Calculations on Sr2PdI (P21/m) with HSE (remark: doubtful: it includes the strain energy of another functional's geometry) yield an enthalpy of formation of -1.1 eV/atom.

Calculations on CaGeTe2 (#123) with HSE (remark: doubtful) yield a calculated minimum direct energy gap of 1.046 eV.

With r²SCAN, we obtain for rhombohedral perovskite AlBiO3 (+1.2% uniaxial deformation along [11-20]) an atomic volume of 11 A^3/atom.

With HSE, we obtain for Al6Co5 (#71) an atomic volume of 12 A^3/atom.

With rVV10, we obtain for zinc molybdenum oxide (#15) an electron effective mass m* of 3.54 m0.

With DFT-LDA, we obtain for AlCu3Ni3Rh (#160) an electronic DOS in a window of about ±0.2 eV centered on the Fermi energy of 0.808 states/eV per atom.

Calculations on Ni4ZrHf2Sb4 (#121) with GGA-PBEsol yield an atomic volume of 20 A^3/atom.

With r²SCAN, we obtain for CaSO4 (I41/a) a harmonic mean of the directional hole effective masses of 4.600 m0.

Calculations on Al4Co5Ti3 (#25) (under biaxial strain of +4.5% in the (010) plane) with r²SCAN (remark: doubtful) yield a magnetization M of 0.2 μ_B/atom.

With MS1, we obtain for Al2CoIr (#123) (under biaxial strain of +1% in the (001) plane) a magnetization M of 0.1 μ_B/atom.

Calculations on Ta2VScO8 (#3) with LAK yield a magnetization M of 0.2 μ_B/atom.

Calculations on GaB2As3 (#186) with r²SCAN yield a lattice parameter along the a axis of 3.564 Å, a length of lattice vector c of 18.01 Å, a crystallographic density D_x of 5.298 g/cm^3, an average nearest-neighbor distance of 2.139 Å, a shortest bond length from As to its first coordination sphere of 2.078 Å and a d_max from As to its first coordination shell of 2.429 Å.

With r2SCAN+rVV10, we obtain for PbH4 (C2/c) a calculated minimum direct energy gap of 4.107 eV.

With r²SCAN, we obtain for NiV5Si2 (#115) an enthalpy of formation of -0.5 eV/atom.

Calculations on Bi4Sc2Ba3 (#12) with r2SCANh yield a calculated band gap of 1.0 eV.

Calculations on Ni3CoFe (#63) with PET-OMat-S (machine-learned potential) (remark: without LO-TO splitting) yield a highest-frequency Γ mode without LO–TO splitting of 271 1/cm.